Calculations on KGaPH [P3m1, no. 156] with BSE on r2SCAN yield a linear dichroism at the P 1s absorption edge of 0.20 Mb and an energy of the first P K-edge peak below the conduction band minimum (BSE) of -1.1 eV.